[PBEsol] CaO₄S (space group I4₁/a), neutral sulfur vacancy (VS), 24-atom cell: total spin moment per cell = 2 μB, largest single-site spin moment (m_max) = 0.389 μB
[r2SCAN] HfZr2Pd4As4 (space group P1), neutral As-on-Zr antisite (15-fold site), 33-atom cell: density of electronic states g(E) within roughly 0.4 eV on either side of the Fermi level = 0.252 states/eV per atom